SmNbO4 (C2/c) by HSE06+D3 → average volume per atom 12.5 Å^3/atom